DFT results

compound & space group & system & method & remark & result & expt. \\
\hline
TiTaC$_{2}$ & Pmmn & +1.6% uniaxial strain along [100] & PBEsol & - & lowest optical phonon at the zone centre (negative if imaginary) 129.2 cm⁻¹ & - \\
Ta$_{2}$Al$_{3}$C$_{4}$ & P6$_{3}$/mmc & +2% biaxial strain in the (11-20) plane & r2SCAN & - & volume 11.5 Å³/atom & - \\
CdGeBr$_{6}$ & R3 & - & PBE+D3(BJ) & doubtful & hole mass (harmonic mean over directions) 1.302 m_e & - \\
BC2N & P2221 & +2% uniaxial strain along [001], other dimensions held & HSE06@PBE & - & theoretical band gap 3.52 eV & unstrained BC2N (phase not stated): band gap 2.0 eV \\
Y2InGaO6 & P-6m2 & - & PBE & doubtful: it includes the strain energy of another functional's geometry & energy of formation -2.64 eV/atom & - \\
MoIrSiGe & Pmm2 & at 3 GPa & PBE & - & density of states within about 0.4 eV of the Fermi level 0.553 states/eV per atom & - \\
Cd$_{5}$HgS$_{6}$ & P3m1 & on the lattice of Cd5HgSe6 & HSE06+D3(BJ)-ATM & - & theoretical band gap 1.39 eV & - \\
Cs4IrPtF12 & P-3m1 & - & PBE & - & bulk modulus 16 GPa & - \\
CoZn2O3 & Cmc21 & no spin & PBE & - & theoretical band gap 0.00 eV & - \\
hcp Ir & P63/mmc & at 20 GPa & GFN1-xTB (tight binding) & - & lowest optical phonon at the zone centre (negative if imaginary) 82.18 cm⁻¹ & - \\
HfPtS$_{4}$ & P2/m & - & GW (G0W0 from PBE) & - & theoretical band gap 1.55 eV & - \\
NaMgAs & P4/nmm & -1% uniaxial strain along [100] & HSE06 & - & theoretical smallest direct gap 1.774 eV & - \\
Hg2Cd4Se3Te3 & P3m1 & - & PET-MAD-S 1.6 (machine-learned potential) & - & shear modulus (Hill average) 12.50 GPa; Young's modulus (Hill average) 34.10 GPa; elastic constant C11 59.14 GPa; elastic constant C12 35.44 GPa; elastic constant C13 28.85 GPa; elastic constant C33 72.23 GPa & - \\
HfIr$_{3}$Rh$_{3}$As$_{4}$ & Amm2 & +1% biaxial strain in the (100) plane & PBE & - & strain normal to the (100) plane -1.296 % & - \\
Zr$_{2}$Ge$_{2}$SeO & P4mm & on the lattice of Zr2Ge2SO & HSE06 & - & theoretical band gap 0.00 eV & - \\
4H-SiC & P63mc & +1.5% biaxial strain in the (0001) plane & PBE & - & hole mass (harmonic mean over directions) 0.509 m_e; energy relative to the unstrained cell 8.191 meV/atom; mean in-plane stress, positive in tension 8.172 GPa & unstrained SiC (4H, P63mc): hole mass 1 m_e (density-of-states) \\
CuV$_{2}$S$_{4}$ & Fd-3m & at 6 GPa & PBEsol & - & theoretical band gap 0.00 eV & CuV2S4 (spinel, Fd-3m) at ambient pressure: band gap 0 eV (a metal, no gap) \\
WMoSe$_{4}$ & P-6m2 & +1.6% biaxial strain in the (0001) plane & LDA & - & volume 19.9 Å³/atom & - \\
Mn2FeCo & P4/mmm & -1% uniaxial strain along [001] & MACE-MPA-0 (machine-learned potential) & - & volume 11.7 Å³/atom & - \\
Nb3CN2 & P-3m1 & - & MACE-MPA-0 (machine-learned potential) & - & lowest optical phonon at the zone centre (negative if imaginary) -32.08 cm⁻¹ & - \\
Na$_{2}$Zn$_{2}$CSe & P4mm & +1.2% uniaxial strain along [001] & PBEsol & - & volume 17.4 Å³/atom & - \\
TaWCo$_{6}$ & P-6m2 & -3% uniaxial strain along [0001], other dimensions held & PBE & - & theoretical band gap 0.00 eV & - \\
MnP-type PdGe & - & - & TPSS & - & theoretical band gap 0.00 eV & - \\
SnGeTe$_{2}$ & P4/mmm & +2% biaxial strain in the (001) plane & r2SCAN & - & strain normal to the (001) plane -0.044 % & - \\